{"compound": "MgHgS2", "space_group": "R3m", "system": "+1.5% biaxial strain in the (0001) plane", "method": "GGA-PBEsol", "energy relative to the unstrained cell [meV/atom]": 3.269, "mean in-plane stress, positive in tension [GPa]": 1.497}
{"compound": "Ta3AlC2", "space_group": "P63/mmc", "system": "+1.5% biaxial strain in the (10-10) plane", "method": "SevenNet-0 (machine-learned potential)", "energy relative to the unstrained cell [meV/atom]": 5.392, "mean in-plane stress, positive in tension [GPa]": 4.279}
{"compound": "Sr2HfTiO6", "space_group": "P4/mmm", "system": "+3% biaxial strain in the (110) plane", "method": "PET-OMAD-S (machine-learned potential)", "energy relative to the unstrained cell [meV/atom]": 24.79, "mean in-plane stress, positive in tension [GPa]": 9.739}
{"compound": "zinc-blende InP", "space_group": "F-43m", "system": "+1% biaxial strain in the (001) plane, other dimensions held", "method": "PET-OMAD-S+D3(BJ) (machine-learned potential)", "energy relative to the unstrained cell [meV/atom]": 2.314, "mean in-plane stress, positive in tension [GPa]": 1.442}
{"compound": "zinc-blende ZnS", "space_group": "F-43m", "system": "+1% uniaxial strain along [111]", "method": "Stillinger-Weber (force field)", "energy relative to the unstrained cell [meV/atom]": 0.389, "uniaxial stress, positive in tension [GPa]": 0.512}
{"compound": "AlB3N4", "space_group": "Pm", "system": "+5.4% shear strain between [100] and [010]", "method": "GFN1-xTB (tight binding)", "energy relative to the unstrained cell [meV/atom]": 12.81, "shear stress [GPa]": 9.390}
{"compound": "LaPd2Ge2", "space_group": "I4/mmm", "system": "+3% uniaxial strain along [100]", "method": "SevenNet-0 (machine-learned potential)", "energy relative to the unstrained cell [meV/atom]": 3.825, "uniaxial stress, positive in tension [GPa]": 2.051}
{"compound": "Zn2HfSnO6", "space_group": "R3", "system": "+1.6% biaxial strain in the (10-10) plane", "method": "MACE-MPA-0 (machine-learned potential)", "energy relative to the unstrained cell [meV/atom]": 4.745, "mean in-plane stress, positive in tension [GPa]": 4.049}
{"compound": "ordered Sn0.2Si0.8C", "space_group": "R3m", "system": "+4.5% biaxial strain in the (0001) plane, other dimensions held", "method": "GGA-PBE", "energy relative to the unstrained cell [meV/atom]": 64.98, "mean in-plane stress, positive in tension [GPa]": 18.09}
{"compound": "InBP2", "space_group": "R3m", "system": "+3% biaxial strain in the (10-10) plane, other dimensions held", "method": "PET-OMat-S (machine-learned potential)", "energy relative to the unstrained cell [meV/atom]": 20.88, "mean in-plane stress, positive in tension [GPa]": 5.739}
{"compound": "Ba3Ti2SnO9", "space_group": "Pmm2", "system": "+3% uniaxial strain along [010]", "method": "MACE-MPA-0 (machine-learned potential)", "energy relative to the unstrained cell [meV/atom]": 7.011, "uniaxial stress, positive in tension [GPa]": 5.266}
{"compound": "GeSi5", "space_group": "Pm", "system": "+3.6% shear strain between [010] and [001]", "method": "GGA-PBEsol", "energy relative to the unstrained cell [meV/atom]": 4.512, "shear stress [GPa]": 1.956}